First-principles data

Within HSE06 on r2SCAN geometries, an O atom (bonded to 1 In and 3 Zn at 1.95 to 2.15 Å) in amorphous oxide of In and Zn in the atomic ratio 1:2 (defect-free, quenched sample 7) (remark: such values missed their lab check; a learned potential made the glass; the sign means little, as η is near 1) is found to have a ¹⁷O quadrupole coupling constant (C_Q) of 1.97 MHz.

An O atom (bonded to H and C; donating an H bond to O) of intact adsorbed 2,2,6,6-tetramethyl-3,5-heptanedione (enol) on uncovered (111) face of copper (coverage 0.67 per nm²) was studied in RPBE ΔSCF on r2SCAN+rVV10 geometries (remark: its lab check passed, but had no case like this), where its E_B(O 1s) (E_F = 0, calibrated to one experimental line) equals 532.81 eV.

Within optB88-vdW//rev-vdW-DF2, the elementary step CH3CH2CH2* → CH3CH2CH* + H* on D0₂₃-type ZrAl3(110) with Al termination (remark: the same calculation in rev-vdW-DF2 missed its lab check) is found to have a forward activation barrier from the adsorbed reactant of 1.35 eV.

Within r2SCAN ΔSCF on r2SCAN+rVV10 geometries, a Zr atom (bonded to H, 3 N and C, and to 2 Ru of the surface) of intact adsorbed ZrCp(NMe2)3 on uncovered (0001) face of ruthenium (coverage 0.99 per nm²) (remark: its lab check passed, but had no case like this; partly dissociated, with a bond stretched by over 18%; its calibration, in a metal, may not carry over; less sure for a transition metal in a compound) is found to have an E_B(Zr 3d5/2) (E_F = 0, calibrated to one experimental line) of 179.94 eV.

gaseous LaCl2(OSiMe3)⁻ (doublet, anion of: dichloro(trimethylsiloxo)lanthanum) was studied in ωB97X-D3(BJ), where its net atomic charge of lanthanum in the Hirshfeld scheme equals 0.31 e, its partial charge per Cl atom (Hirshfeld) equals -0.43 e, its net Hirshfeld charge on the Me3SiO ligand equals -0.46 e, its net Hirshfeld spin population at the La site equals 0.94, its unpaired spin population on each chlorine from Hirshfeld analysis equals 0.01 and its Hirshfeld (stockholder) spin population on the Me3SiO ligand equals 0.03.

Within RPBE, a 5-atom Nb cluster on bare RuAl(110) (lowest form found, unreacted with the surface) (remark: the same calculation in r2SCAN+rVV10 missed its lab check) is found to have an energy gain per atom on clustering of isolated adatoms (positive if clustering is favourable) of 0.04 eV, a single-atom removal energy, referenced to an isolated adatom on the surface of 0.23 eV, an energy per atom relative to the bulk metal of 0.47 eV, a per-atom atomization energy of the supported cluster, to free atoms and the bare surface of 5.92 eV and a fragmentation energy into adsorbed clusters of 3 and 2 atoms of 0.85 eV.

a regular Hf-O bond in the interfacial region of orthorhombic HfO2(100) on amorphous SiO2 (0.6 Å into the orthorhombic HfO2 from interface 1, total charge 0, reaction: Hf-O + H2O → Hf-OH + H-O) was studied in r2SCAN + transition-state theory with a kT/h prefactor (remark: one path at one site in one model; a route with other bond changes is lower; not checked against measurements), where its log10(k_f/s⁻¹) with zero-point energy correction at 125 °C equals 0.1, its log10(k_f/s⁻¹) with zero-point energy correction at 400 °C equals 5.6, its log10 of the backward rate constant in s⁻¹, including ZPE correction, at 125 °C equals 3.3 and its log10 of the backward rate constant in s⁻¹, including ZPE correction, at 400 °C equals 7.5.

Within r²SCAN, an In atom (bonded to 6 O; 3.82 Å from the defect) at interstitial H (charge -1; as H on metal; nearest metals Zn at 1.6 Å, In at 2.0 Å, In at 3.3 Å, In at 3.3 Å and Zn at 3.4 Å) in amorphous In-Ga-Zn oxide (In:Ga:Zn = 5:1:6) (remark: not checked against measurements; a learned potential made the glass; usually not the lowest form at this charge; without the cell's charged background, about 0.2 eV higher per unit of positive charge; with the core hole its sign may differ) is found to have an initial-state indium 1s core-electron binding energy minus its mean value in the film without defects of 0.01 eV and a defect-induced initial-state shift in the In 1s binding energy of the same atom of 0.11 eV.